[PBEsol on HSE06 geometries] α-Al2O3 (R-3c), Au on Al's site, charge +1, spin 1/2, about C1 symmetry, nucleus: O with 3 Al at 1.87 to 2.02 Å and 1 Au at 1.98 Å, 1.98 Å from the atom with the most spin: isotropic part of the ¹⁷O hyperfine tensor = -11.8 MHz, axial component of the ¹⁷O hyperfine tensor, (A∥ − A_iso)/2 = -5.39 MHz, ¹⁷O quadrupolar coupling constant C_Q = -7.34 MHz, integrated spin magnetization in the atom's Voronoi volume = 0.029 electrons
[RPBE] diffusion of the Mo self-interstitial along the coincidence interface of tetragonal MoSi2(110) with Ti-terminated TiN(111), commensurate 4:9 interface supercell, rotated 0.1°, TiN strained 0.9%/0.6% (remark: the same calculation in r2SCAN missed its lab check; an idealized interface; may depend on the cell's width; the defect's lowest form includes an antisite, and might come apart): segregation energy relative to the same defect in bulk MoSi2 (negative = favourable) = -2.65 eV